| crystal | space group | case | method | remark | result |
|---|---|---|---|---|---|
| clean Ru(0001) | - | reaction [C5H6O2]H* + Ru(dmpd)2 → [C5H6O2]Ru(dmpd)* + Hdmpd (Ru(dmpd)2 = bis(2,4-dimethylpentadienyl)ruthenium) at a full inhibitor layer of acetylacetone (enol) (bound by Hacac → C5H7O2* + ½ H2; 2.5 per nm²), 1.57 nm² surface unit cell, gas-phase pressure of 10 Pa | transition-state theory on r2SCAN+rVV10 | not checked against measurements; with estimated vibrations | lg(A/s⁻¹) for the forward reaction of the adsorbed reactant, T = 250 °C 12.3; log10(k/s⁻¹) from the adsorbed state at 250 °C -6.2 |
| reaction Co(C2H4)(g) + e⁻ → Co(g) + C2H4⁺(g) + 2e⁻ | - | - | r2SCAN-D4//ωB97X-D3(BJ) | not checked against measurements; a ground state's spin is unsure | thermodynamic energy threshold E_thr at 0 K 11.27 eV |
| ferroelectric o-phase (Pca21) Hf0.5Zr0.5O2 (001) layer between two grounded O-terminated IrO2 (100) contacts | - | 8 cation planes thick, ordered alloy, rutile IrO2 strained to fit the film, abrupt single-domain model, polarization counted from cubic fluorite, polarized from bottom to top, with one O vacancy in the outermost layer at the bottom interface, one per 79 Å², neutral cell, planes counted from the interface that the polarization points away from | r2SCAN+rVV10 | not checked against measurements; the film became distorted at an interface | defect-induced band-edge shift in cation plane 7 (referenced to EF) -0.13 eV; defect-induced band-edge shift in cation plane 8 (referenced to EF) -0.08 eV |
| ZnCl* dissociation to Zn* and Cl* on the Mo(110) surface | - | - | RPBE//rev-vdW-DF2 | - | Ea from the adsorbed reactant 0.05 eV |
| initially clean monoclinic ZrO2(-111) with 3.0 O per nm² each replaced by 2 Cl | - | removal of one surface atom as ZrCl4(g), surface area of 1.33 nm² per cell | HSE06//r2SCAN+rVV10 | not checked against measurements; an upper bound | energy required for removal at the least strongly held site found, any ligands being taken from the surface 4.38 eV |
| reaction 2 NiCp2(g) + Si3H8(g) → Ni2Si(s) + 2 cyclo[CH(SiH3)CHCHCHCH](g) + 2 CpH(g) | - | - | r2SCAN+rVV10//rev-vdW-DF2 | this method missed its lab check, putting depositions too far uphill | E_elec(products) − E_elec(reactants) -3.05 eV; ΔG_rxn (200 °C, each gas at 1 bar) -3.49 eV; ΔG_rxn (300 °C, each gas at 1 bar) -3.60 eV; ΔG_rxn (400 °C, each gas at 1 bar) -3.71 eV |
| Mn substituting for Al at the Σ3 (112)[1-10] symmetric tilt grain boundary in CsCl-type NiAl | - | 4.98 solute atoms/nm² | DFT (r2SCAN) | - | closest Mn-Ni approach 2.46 Å; closest Mn-Al approach 2.55 Å; manganese solute charge by Bader partitioning 0.42 e; normal expansion relative to the clean grain boundary 0.01 Å; magnetic moment at the Mn solute site 3.60 μ_B |
| monoclinic InAl7N8 | No. 8 | Hf-for-Al substitution (Hf_Al), atomically ordered alloy, substitution at the 4b Wyckoff site, 4 neighbouring N atoms, average site–N distance 1.89 Å | DD-RSH-CAM | a lower state may be missing; spin-orbit coupling matters here, and is left out; less sure for a partly filled d or f shell; this method missed its lab check | ε(0/1+) − Ev 4.91 eV; Ec − ε(0/1+) 0.32 eV |
| cubic zinc(II) sulfide | No. 216 | coherent twin boundary with (111) as the twin plane, rotation twin, p = 2×10²⁰ cm⁻³ | HSE06 on r2SCAN geometries | not checked against measurements; the cell has little or no gap | fault energy per unit area 2.4 mJ/m² |
| amorphous In-Ga oxide (In:Ga = 3:1) | - | O atom (neighbours Ga at 1.80 Å (which has 4 O), In at 2.12 Å (6 O), In at 2.16 Å (5 O); 5.28 Å from the defect) at an O vacancy holding one H (charge 0; as H on metal; the missing O was bonded to 2 In and 2 Ga; nearest metals Ga at 2.0 Å, In at 2.3 Å, Ga at 2.4 Å, In at 2.4 Å and Ga at 3.4 Å) | DFT (r2SCAN) | not checked against measurements; a learned potential made the glass; it may ionize in a larger cell; this form is never the stable one in HSE06 | Fermi contact coupling A_iso of ¹⁷O -55.5 MHz; smallest-magnitude principal value of the ¹⁷O hyperfine tensor -45.1 MHz; principal value of A(¹⁷O) with the second-largest magnitude -45.4 MHz; ¹⁷O HFC tensor principal value of greatest magnitude -76.0 MHz |
| Ir/B/Ir sandwich with fcc (111) leads and an B coverage of 12.1 atoms/nm² | - | from the lower lead upward, close-packed rows aligned, the leads mutually twinned | PBEsol + Landauer transport | the same calculation in r2SCAN missed its lab check on sharp joins of pure metals; an idealized interface | AR 0.853 fΩ m²; average reflection probability R 62.0 %; Landauer conductance per unit area 0.7271 ×10¹⁵ S/m² |
| chlorinated monoclinic HfO2(-111) holding 2.3 terminal Cl atoms and 6.9 bridging Cl atoms per nm² | - | etch step *HfCl2 + *O + HF(g) + H2O(g) → *HfCl2-F + *O-H + H2O(g) (HF splitting its H-F bond over HfCl2 and O, with H2O as the proton's relay), at a site where one Hf atom starts bonded to O at 1.98, O at 2.03, O at 2.06, O at 2.17, O at 2.31, Cl at 2.42, Cl at 2.73 Å, 1.31 nm² cell | r2SCAN+rVV10 | includes the strain of a crowded layer | Hf-F separation at the saddle point (bond formed in the reaction) 2.00 Å; O-H distance at the transition state (a bond that the reaction forms, shorter of two) 1.00 Å; O-H distance at the transition state (a bond that the reaction forms, longer of two) 1.24 Å; r(F-H) at the TS, bond broken 1.64 Å; r(O-H) at the TS, bond broken 1.22 Å; lower bound on the imaginary-mode wavenumber of the transition state 519 cm-1 |
| RhSi | Pnma | (111) surface, outer planes as cut: Rh/Si/Rh/Si at depths of 0.0/0.8/1.0/1.1 Å, axes: 5.6 × 3.1 × 6.4 Å | RPBE//rev-vdW-DF2 | not checked against measurements | surface energy 1.6 J/m² |
| the aqueous conversion of [TaO(C4H5O4)(OH)2(H2O)2] (distorted octahedral, singlet, ligand bound by 1 carboxyl O, protonated at carboxyl O) to [Ta(C4H4O4)(OH)3(H2O)] (octahedral, singlet, ligand bound by 2 carboxyl O) | - | balanced by liquid water; ligand, in any protonation state: succinate | r2SCAN-D4/SMD//B3LYP-D4 with no outer waters | not checked against measurements | standard free energy change ΔG° at 25 °C 5.1 kJ/mol |
| single-electron reduction of the [CoCl2(H2O)4]⁺ cation to its neutral form in water | - | - | LC-ωPBE-D3(BJ)/SMD//B3LYP-D4 with no outer waters and a literature proton hydration energy | the same calculation in ωB97M-V/SMD missed its lab check; the method's mean absolute error on like measurements is 0.44 V; a closed shell was kept, though an open one is lower | E°_red (vs. SHE) 2.07 V |
| bare W(110) | - | reaction Mo(CO)6 → Mo(CO)5* + CO* at a full inhibitor layer of aniline (bound by aniline → C6H6N* + ½ H2; 2.0 per nm²), 1.48 nm² cell, gas at 10 Pa | transition-state theory on rev-vdW-DF2//r2SCAN+rVV10 | not checked against measurements; an upper limit; with estimated vibrations | log10 of the fraction of impinging molecules that react at 250 °C 0.0 |